When tetragonal Hf-Pt-Al compound HfPt5Al [P4/mmm] is calculated with r2SCAN, the density ρ is 17.37 g/cm3, the decomposition energy (negative if stable) is 16 meV per atom, the cohesive energy is 6.51 eV/atom and the N(EF) is 0.29 per eV per atom.

When trigonal niobium nitride Nb4N5 [P-3m1] is calculated with r2SCAN, the density ρ is 7.74 g/cm3, the decomposition energy (negative if stable) is 177 meV per atom, the cohesive energy is 6.59 eV/atom and the N(EF) is 0.38 per eV per atom.

We ran HSE06 on trigonal calcium copper vanadium oxide Ca7CuV4O12 [P3m1] and found that its density ρ is 4.23 g/cm3 and its decomposition energy (negative if stable) is 124 meV per atom.

We ran r2SCAN+rVV10 on monoclinic neodymium rhodium oxide NdRhO3 [P21/m] and found that its density ρ is 8.18 g/cm3 and its decomposition energy (negative if stable) is 31 meV per atom.

We ran r2SCAN on cubic Co-Al compound CoAl [P213] (treated as non-magnetic) and found that its density ρ is 6.07 g/cm3 and its cohesive energy is 4.48 eV/atom. As measured, CoAl (Pm-3m) has a density of 6.07 g/cm³ (pycnometric).

When orthorhombic Rh-Cd-In compound RhCdIn [Fddd] is calculated with r2SCAN, the density ρ is 9.13 g/cm3, the cohesive energy is 3.24 eV/atom and the N(EF) is 0.47 per eV per atom.

When monoclinic BeB2O4 [Cc] is calculated with r2SCAN, the density ρ is 3.15 g/cm3, the decomposition energy (negative if stable) is 21 meV per atom and the cohesive energy is 6.62 eV/atom.

We ran r2SCAN on orthorhombic strontium samarium copper sulfide SrSmCuS3 [Pnma] and found that its density ρ is 4.88 g/cm3 and its decomposition energy (negative if stable) is -36 meV per atom.

When tetragonal niobium sulfide Nb2S [P4/nmm] is calculated with r2SCAN, the density ρ is 6.83 g/cm3, the decomposition energy (negative if stable) is 28 meV per atom, the cohesive energy is 6.04 eV/atom and the N(EF) is 0.70 per eV per atom.

We ran r2SCAN on Cs3ZnF5 [I4/mcm] and found that its density ρ is 4.64 g/cm3, its decomposition energy (negative if stable) is 16 meV per atom and its cohesive energy is 3.71 eV/atom.

We ran r2SCAN on cubic vanadium carbide V8C7 [P4332] and found that its density ρ is 5.71 g/cm3, its decomposition energy (negative if stable) is 3 meV per atom, its cohesive energy is 6.68 eV/atom and its N(EF) is 0.52 per eV per atom. When it is measured, the density is 5480 kg/m³ (cubic).

We ran r2SCAN on triclinic Ni-Pd compound Ni2Pd13 [P-1] and found that its density ρ is 11.43 g/cm3, its decomposition energy (negative if stable) is 12 meV per atom, its cohesive energy is 4.17 eV/atom and its N(EF) is 1.05 per eV per atom.